Computed values

r²SCAN on r²SCAN+rVV10 geometries predicts that a Hf atom (in C12H33HfN4; bonded to 4 N, and to O of the surface) of reacted Hf(NEtMe)4 (turned into C12H33HfN4 (with H from the slab, on O)) on OH-terminated bixbyite In<sub>2</sub>O<sub>3</sub>(111) with a bridging OH density of 3.4 nm⁻² (adsorbed at a surface density of 0.56 × 10¹⁴ per cm²) (remark: other products may be lower) has a Bader charge of Hf (ground state) of 2.41 e, a Bader charge of Hf (with the core hole, counting its charge) of 2.41 e and an adsorbate's gain of Bader electrons with the core hole (which overstates the charge transfer) of 0.22.

r²SCAN on r²SCAN+rVV10 geometries gives a Hf atom (in C6H16HfN2; bonded to 2 N, and to 3 O of the surface) of the adsorbed product of the step O-H* + O-Hf(NEtMe)3* → (O)2Hf(NEtMe)2* + HNEtMe (earlier: Hf(NEtMe)4 binds at O-H and loses NEtMe as HNEtMe) on amorphous HfO2 with 6.7 OH per nm² (coverage 0.84 per nm²) (remark: one small patch, and a learned potential made the glass; the product may have lower forms) a Bader charge of Hf (ground state) of 2.48 e, a Bader charge of Hf (with the core hole, counting its charge) of 2.53 e and an adsorbate's gain of Bader electrons with the core hole (which overstates the charge transfer) of 0.39.

DFT-r2SCAN predicts that a Hf atom (bonded to 6 O at 1.98 to 2.69 Å and 1 F at 2.13 Å; bonded to the added F; 3.0 Å into the monoclinic HfO2(010) from the electrode's outer plane) at interstitial F (1.9 Å into the monoclinic HfO2(010) from the electrode's outer plane) in a stack of m-HfO<sub>2</sub>(010) between Pt(111) electrodes (remark: one small model of the interface) has a Bader charge of Hf (ground state) of 2.70 e and a gain of electrons on the atom with a core hole (in the bands within about 1 eV of the Fermi level) of 0.09.